Calculated properties

DFT-r2SCAN run on Y3RhIr2Sn3 (P-62m) finished: reflectance at 450 nm = 46 %, reflectance at 550 nm = 48 %, reflectance at 633 nm = 44 %, reflectance at 650 nm = 44 %
DFT-r2SCAN run on CsCu4Se3 (P4/mmm) finished: reflectance at 450 nm = 21 %, reflectance at 550 nm = 23 %, reflectance at 633 nm = 17 %, reflectance at 650 nm = 17 %
DFT-r2SCAN run on SnGaRhNiLa (#129) finished: reflectance at 450 nm = 45 %, reflectance at 550 nm = 53 %, reflectance at 633 nm = 57 %, reflectance at 650 nm = 57 %
r2SCAN+rVV10 run on LaAcTh2Sb4 (P2/m) finished: reflectance at 450 nm = 39 %, reflectance at 550 nm = 37 %, reflectance at 633 nm = 33 %, reflectance at 650 nm = 32 %